When monoclinic C6H8FeN10O2S2 (C2/c) is calculated with r2SCAN+rVV10, the L* (CIELAB colour) is 42, the redness (a*) is -1, the b* is -3 and the CIELAB chroma C* is 3. When orthorhombic YBr2F (Immm) is calculated with r2SCAN+rVV10 shifted to the HSE06 gap, the refractive index along the a axis at 589 nm is 1.90, the refractive index along the b axis at 589 nm is 1.67 and the RI at 589 nm (along c) is 1.84.